Calculated properties

ScAsTe (Pnma), (010) surface, 7.8 Å film by WC -> CBM depth below vacuum 4.3 eV
CdHg2S2Se (Cmc21), (010) surface, 10.9 Å film by PBEsol -> CBM depth below vacuum 4.9 eV
cubic zinc peroxide, (001) face, thickness t = 7.3 Å by r2SCAN -> CBM depth below vacuum 3.0 eV
scheelite-type barium tungstate (I41/a, #88), (001) face, thickness t = 9.4 Å by PBEsol -> CBM depth below vacuum 2.4 eV
HfZr2S3Se3, nanosheet by HSEsol (remark: doubtful) -> CBM depth below vacuum 4.9 eV
WO2Cl2 (Cc), sheet, 2 layers by MGGAC -> CBM depth below vacuum 6.0 eV
Ga2AsSb (I-42d), (110) surface, 6.3 Å film by PBEsol -> CBM depth below vacuum 4.6 eV
NaCl-type barium polonide, (110) face, thickness t = 5.0 Å by PBEsol -> CBM depth below vacuum 2.2 eV
Tl2S2Te (Cmc21, #36), (110) face, thickness t = 17.8 Å by r²SCAN+rVV10 -> CBM depth below vacuum 3.6 eV
Sn2SSe3 (R-3m), sheet, 2 layers by MS-B86bl -> CBM depth below vacuum 5.2 eV
CsHgBrI2 (P21/m, #11), (001) face, thickness t = 8.2 Å by HSE06 -> CBM depth below vacuum 3.1 eV
CsCl2 (C2/m, #12), (010) face, thickness t = 7.1 Å by HSE06 -> CBM depth below vacuum 3.6 eV